{"compound": "Ba3Cu2AgO6", "space_group": "C2/m", "method": "r2SCAN", "average volume per atom [Å³ per atom]": 15.7}
{"compound": "InAuI2", "space_group": "C2/m", "system": "uniaxial [100] strain of -0.5%", "method": "r2SCAN", "average volume per atom [Å³ per atom]": 40.2}
{"compound": "Au2AgZn", "space_group": "P4/mmm", "method": "r2SCAN+SOC", "average volume per atom [Å³ per atom]": 16.4}
{"compound": "Ga2Zn", "space_group": "C2/m", "method": "PET-OMAD-S (machine-learned potential)", "average volume per atom [Å³ per atom]": 16.5}
{"compound": "CsAlC2S5O", "space_group": "P1", "method": "PBEsol", "average volume per atom [Å³ per atom]": 21.4}
{"compound": "CrCoSe2", "space_group": "P-31m", "method": "PBEsol", "remark": "doubtful", "average volume per atom [Å³ per atom]": 15.8}
{"compound": "Li3RhO4", "space_group": "Cmmm", "system": "-1% (010) biaxial strain", "method": "PBEsol", "average volume per atom [Å³ per atom]": 8.6}
{"compound": "AgMgRhH6", "space_group": "F-43m", "method": "mBEEF", "average volume per atom [Å³ per atom]": 8.6}
{"compound": "Ga4AlP4As", "space_group": "Imm2", "method": "PBEsol", "average volume per atom [Å³ per atom]": 20.7}
{"compound": "SrBaCu2As2", "space_group": "P-3m1", "method": "HSE06", "average volume per atom [Å³ per atom]": 23.9}
{"compound": "Co3Si2", "space_group": "R-3m", "method": "HSE06", "remark": "doubtful", "average volume per atom [Å³ per atom]": 12.6}
{"compound": "Cu4SnGeS6", "space_group": "Cm", "system": "+3% (100) biaxial strain", "method": "PBEsol", "average volume per atom [Å³ per atom]": 19.4}